Simulation summary

revPBE run on NaLiAl2Si4O12 in #5 (remark: doubtful: it includes the strain energy of another functional's geometry) finished: energy of mixing from NaAlSi2O6 and LiAlSi2O6 in the C2/c structure = 5.696 meV/atom